DFT results

We ran B2GP-PLYP-D3(BJ)//ωB97X-D3(BJ) on gaseous Co(CF3)(CO)3 (name: tricarbonyl(trifluoromethyl)cobalt) (remark: not checked against measurements; a ground state's spin is unsure; spin-contaminated) and found that its vertical electron affinity is 1.21 eV.